1. monoclinic ZnSbN [Cm]: r²SCAN+rVV10 CIE L* 66, a* 6, b* coordinate in CIELAB colour space 6, C* (CIELAB color) 8
2. orthorhombic NbTcP [Pnma]: r²SCAN CIE L* 79, a* 1, b* coordinate in CIELAB colour space 0.00, C* (CIELAB color) 1
3. CeRu2Al10 [Cmcm]: r²SCAN CIE L* 80, a* -1, b* coordinate in CIELAB colour space 2, C* (CIELAB color) 2
4. monoclinic CuFeS4 [P2/m]: r²SCAN CIE L* 65, a* 2, b* coordinate in CIELAB colour space -1, C* (CIELAB color) 2
5. monoclinic Y4Ge2SeS [P2/m]: r²SCAN CIE L* 65, a* 3, b* coordinate in CIELAB colour space 1, C* (CIELAB color) 3
6. monoclinic SrPtAuBi2 [P2_1/m]: r²SCAN+rVV10 CIE L* 74, a* 3, b* coordinate in CIELAB colour space 0.00, C* (CIELAB color) 3
7. monoclinic LiTa2H6 [C2/m]: r²SCAN CIE L* 74, a* -5, b* coordinate in CIELAB colour space 9, C* (CIELAB color) 10
8. rhombohedral Ba2PdPtGa6 [R-3m]: r²SCAN CIE L* 82, a* 4, b* coordinate in CIELAB colour space 0.00, C* (CIELAB color) 4